Calculated properties

We ran r²SCAN+rVV10 on the band of the Si-O stretch of OH bonded to Si (mixed with the motion of the slab's own bonds; the 3rd highest in wavenumber of 3 such; one mode per cell) at the reacting site after the step O-H* + Si(nPr)(OMe)3 → O-Si(nPr)(OMe)2* + MeOH on hydroxylated α-cristobalite SiO2(101) (single silanols, 4.9 OH/nm²) (A_cell = 1.6 nm²) (remark: the product may have lower forms) and found that its mean length of the stretching bonds is 1.631 Å, its Cartesian force constant between the bond's two atoms (along the bond) is 25.8 eV/Å² and its share of the named motion in the band is 77 %.